Computed values

[DFT-r2SCAN] Y4Mo4O11(011) surface in Pbam: surface formation energy = 1.95 J m⁻²
[DFT-r2SCAN] ZrPdAs(110) surface in Pmmn: surface formation energy = 1.41 J m⁻²
[r²SCAN+rVV10] CuNb4Se8(0001) surface in P63/mmc: surface formation energy = 0.41 J m⁻²
[DFT-r2SCAN] Zn8WTe7O32 in C2, (11-1) surface: surface formation energy = 0.93 J m⁻²
[DFT-r2SCAN] V3CrIr4(110) surface in Cmmm: surface formation energy = 2.83 J m⁻²
[DFT-r2SCAN] Mn3Fe2Ge3(10-12) surface in P63/mcm: surface formation energy = 1.31 J m⁻²
[DFT-r2SCAN] Zn3Mn9O16(001) surface in P-4m2: surface formation energy = 0.85 J m⁻²
[DFT-r2SCAN] Mg3HfCu8(0001) surface in R3m: surface formation energy = 1.38 J m⁻²